Computed values

Q: What does r2SCAN meta-GGA give for an O atom (neighbours Ga at 1.90 Å (which has 5 O), Ga at 1.94 Å (5 O), Ga at 2.07 Å (5 O), In at 2.17 Å (5 O); 2.34 Å from the defect) at an O vacancy with one H 2.9 Å away (charge 0; as H on metal; the missing O was bonded to 3 In and 1 Ga; the metals nearest to the vacant site are In at 1.8 Å, In at 2.2 Å, Ga at 2.2 Å, In at 3.4 Å and In at 3.6 Å) in glassy InGaZnO4 (remark: a learned potential made the glass; it may ionize in a larger cell; this form is never the stable one in HSE06)?
A: The s-orbital spin population in the atom's PAW sphere is 0.007 electrons and the α minus β p-electron population in the atom's PAW sphere is 0.044 electrons.

Task: estimate the LAK on r2SCAN geometries result for a Ga atom (neighbours O at 1.82, 1.83, 1.88 and 1.96 Å; nearest metal Zn at 2.86 Å; 4.6 Å from the defect) at an O vacancy (charge +1; the missing O was bonded to 3 Ga; nearest metals Ga at 1.5 Å, Ga at 1.7 Å, Ga at 3.0 Å, Ga at 3.2 Å and Ga at 3.6 Å) in amorphous oxide of Ga and Zn in the atomic ratio 5:1 (remark: a learned potential made the glass; this form is never the stable one in HSE06).
Answer: s-orbital spin population in the atom's PAW sphere 0.002 electrons, α minus β p-electron population in the atom's PAW sphere 0.004 electrons and on-site d spin population (PAW sphere) 0.002 electrons

Task: estimate the r2SCAN meta-GGA result for an O atom (neighbours In at 2.06 Å (which has 4 O), In at 2.18 Å (5 O), In at 2.20 Å (6 O); 3.26 Å from the defect) at an O vacancy holding one H (charge 0; as H on metal; the missing O was bonded to 2 In and 2 Ga; nearest metals Ga at 2.0 Å, Ga at 2.0 Å, In at 2.5 Å, In at 2.5 Å and In at 3.5 Å) in amorphous In-Ga-Zn oxide (In:Ga:Zn = 2:3:1) (remark: a learned potential made the glass; this form is never the stable one in HSE06).
Answer: s-orbital spin population in the atom's PAW sphere 0.005 electrons and α minus β p-electron population in the atom's PAW sphere 0.047 electrons

Task: estimate the r2SCAN meta-GGA result for an In atom (neighbours O at 2.08, 2.10 and 2.14 Å; nearest metal Zn at 2.96 Å; 3.41 Å from the defect) with the most spin in its sphere at an O vacancy holding one H (charge 0; as H on metal; the missing O was bonded to 4 Zn; nearest metals Zn at 1.8 Å, Zn at 2.2 Å, Zn at 2.8 Å, Zn at 2.9 Å and In at 3.4 Å) in amorphous mixed oxide of indium, gallium and zinc in the atomic proportions 1:3:6 (remark: a learned potential made the glass; it may ionize in a larger cell; this form is never the stable one in HSE06).
Answer: s-orbital spin population in the atom's PAW sphere 0.200 electrons, α minus β p-electron population in the atom's PAW sphere 0.055 electrons and on-site d spin population (PAW sphere) 0.001 electrons

Task: estimate the r2SCAN meta-GGA result for a Ga atom (neighbours O at 1.84, 1.85, 1.89 and 1.91 Å; nearest metal Ga at 3.01 Å; 4.41 Å from the defect) at an O vacancy with one H 2.5 Å away (charge 0; as H on metal; the missing O was bonded to 3 Ga; the metals nearest to the vacant site are Ga at 1.8 Å, Ga at 1.8 Å, Ga at 2.5 Å, Ga at 3.1 Å and Ga at 3.4 Å) in glassy Ga2O3 (remark: a learned potential made the glass; this form is never the stable one in HSE06).
Answer: s-orbital spin population in the atom's PAW sphere 0.005 electrons, α minus β p-electron population in the atom's PAW sphere 0.005 electrons and on-site d spin population (PAW sphere) 0.001 electrons

Task: estimate the r2SCAN meta-GGA result for a Zn atom (neighbours O at 1.94, 2.03, 2.05 and 2.18 Å; nearest metal Zn at 2.94 Å; 5.17 Å from the defect) at an O vacancy holding one H (charge 0; as H on metal; the missing O was bonded to 2 Ga and 1 Zn; nearest metals Ga at 1.8 Å, Ga at 1.8 Å, Zn at 1.9 Å, Zn at 3.3 Å and Zn at 3.4 Å) in amorphous oxide of Ga and Zn in the atomic ratio 1:5 (remark: a learned potential made the glass; it may ionize in a larger cell; this form is never the stable one in HSE06).
Answer: s-orbital spin population in the atom's PAW sphere 0.003 electrons, α minus β p-electron population in the atom's PAW sphere 0.002 electrons and on-site d spin population (PAW sphere) 0.002 electrons

Q: What does r2SCAN meta-GGA give for an In atom (neighbours O at 2.09, 2.14, 2.20, 2.26, 2.31 and 2.33 Å; H at 2.17 Å; nearest metal Ga at 2.92 Å; 2.17 Å from the defect) at an O vacancy with one H 3.3 Å away (charge 0; as H on metal; the missing O was bonded to 3 Ga; the metals nearest to the vacant site are Ga at 1.4 Å, Ga at 1.8 Å, Ga at 2.2 Å, Ga at 3.2 Å and Ga at 3.6 Å) in amorphous oxide of In and Ga in the atomic ratio 1:5 (remark: a learned potential made the glass; this form is never the stable one in HSE06)?
A: The s-orbital spin population in the atom's PAW sphere is 0.003 electrons, the α minus β p-electron population in the atom's PAW sphere is 0.002 electrons and the on-site d spin population (PAW sphere) is 0.001 electrons.

Q: What does r2SCAN meta-GGA give for an In atom (neighbours O at 2.05, 2.22, 2.29, 2.36, 2.42 and 2.51 Å; nearest metal Zn at 3.04 Å; 2.57 Å from the defect) with the most spin in its sphere at an O vacancy holding one H (charge 0; as H on metal; the missing O was bonded to 4 In; nearest metals In at 2.1 Å, In at 2.1 Å, In at 2.1 Å, In at 2.6 Å and In at 2.9 Å) in amorphous mixed oxide of indium, gallium and zinc in the atomic proportions 3:2:1 (remark: a learned potential made the glass; it may ionize in a larger cell; this form is never the stable one in HSE06)?
A: The s-orbital spin population in the atom's PAW sphere is 0.089 electrons, the α minus β p-electron population in the atom's PAW sphere is 0.053 electrons and the on-site d spin population (PAW sphere) is 0.008 electrons.

Task: estimate the LAK on r2SCAN geometries result for an O atom (neighbours Ga at 1.92 Å (which has 4 O), Ga at 1.94 Å (4 O), In at 2.34 Å (5 O), In at 2.38 Å (6 O); 3.14 Å from the defect) at an O vacancy with two H 2.4 and 2.7 Å away (charge +1; as H2; the missing O was bonded to 1 In, 1 Ga and 1 Zn; the metals nearest to the vacant site are Ga at 2.0 Å, Zn at 2.0 Å, In at 2.9 Å, Ga at 3.1 Å and Ga at 3.2 Å) in amorphous mixed oxide of indium, gallium and zinc in the atomic proportions 1:2:1 (remark: a learned potential made the glass; this form is never the stable one in HSE06).
Answer: s-orbital spin population in the atom's PAW sphere 0.004 electrons and α minus β p-electron population in the atom's PAW sphere 0.047 electrons

Task: estimate the HSE06 on r2SCAN geometries result for a Zn atom (neighbours O at 1.90, 1.96 and 2.09 Å; nearest metal Ga at 2.57 Å; 1.41 Å from the defect) at an O vacancy (charge +1; the missing O was bonded to 2 Ga and 1 Zn; nearest metals Zn at 1.4 Å, Ga at 2.1 Å, Ga at 2.5 Å, Ga at 2.7 Å and Ga at 3.3 Å) in amorphous oxide of Ga and Zn in the atomic ratio 1:2 (remark: a learned potential made the glass; this form is never the stable one in HSE06).
Answer: s-orbital spin population in the atom's PAW sphere 0.029 electrons, α minus β p-electron population in the atom's PAW sphere 0.037 electrons and on-site d spin population (PAW sphere) 0.029 electrons

Q: What does LAK on r2SCAN geometries give for an In atom (neighbours O at 2.10, 2.19, 2.20, 2.21 and 2.37 Å; nearest metal Zn at 3.02 Å; 2.1 Å from the defect) at an O vacancy holding one H (charge 0; as H on metal; the missing O was bonded to 1 In and 3 Zn; nearest metals Zn at 1.6 Å, In at 2.1 Å, Zn at 2.1 Å, Zn at 2.1 Å and Zn at 3.1 Å) in amorphous oxide of In and Zn in the atomic ratio 1:3 (remark: a learned potential made the glass; it may ionize in a larger cell; this form is never the stable one in HSE06)?
A: The s-orbital spin population in the atom's PAW sphere is 0.027 electrons, the α minus β p-electron population in the atom's PAW sphere is 0.022 electrons and the on-site d spin population (PAW sphere) is 0.006 electrons.